Computed values

| Formula | Space group | System | Method | Remark | Result |
|---|---|---|---|---|---|
| Mn3Zn11 | Cmmm | - | DFT (r2SCAN) | - | shear elastic modulus 52 GPa; modulus of elasticity 131 GPa |
| Sr2InGe3 | P3m1 | - | DFT (r2SCAN) | - | magnetic moment 0.00 Bohr magnetons per atom |
| La2 O7 Sc2 Sr1 | I4/mmm | - | DFT (r2SCAN) | - | magnetic moment 0.00 Bohr magnetons per atom |
| As5 La6 Te1 | C2/m | - | r2SCAN+rVV10 | - | crystal density 6.14 g/cc; E<sub>compound</sub> − E<sub>competing</sub> phases -1 meV per atom; cohesive energy 5.47 eV per atom; total density of states (TDOS) at E<sub>F</sub> 0.21 per eV per atom |
| Os1 Ta4 | R-3m | - | DFT (r2SCAN) | - | volume 17.0 Å3/atom |
| Ba1 S3 Te1 | Pnma | - | DD-RSH-CAM | - | computed electronic band gap from the dielectric-dependent range-separated hybrid DD-RSH-CAM 3.13 eV |
| Zr3GeAs5 | Pm | (001) surface | the study of adsorption in HSE06 (starting from r2SCAN's structures) | - | E<sub>ads</sub>(H) from HSE06 -0.19 eV; E<sub>ads</sub>(S) from HSE06 -1.43 eV; E<sub>ads</sub>(H) − E<sub>ads</sub>(S) (HSE06) 1.24 eV |
| Ga1 Nb7 | Im-3m | - | DFT (r2SCAN) | - | magnetic moment 0.00 Bohr magnetons per atom |
| eta-Ta<sub>2</sub>N<sub>3</sub>(013) surface | - | - | DFT (PBEsol) | - | workfunction 4.39 eV |
| Na6GaAs3 | P21/c | (001) surface | RPBE | relaxed again to a volume 11% larger than its try's | RPBE ΔE<sub>ads</sub>(*O) 0.25 eV; ΔE<sub>ads</sub>(CO) at the RPBE level -0.18 eV; RPBE adsorption energy of O relative to that of CO 0.43 eV |
| Ga2 Se5 | C2/m | - | r2SCAN+rVV10 | - | E<sub>f</sub> -0.46 eV per atom |
| HfCuSiAs | P4/nmm | - | DFT (r2SCAN) | - | volume 15.8 Å3/atom |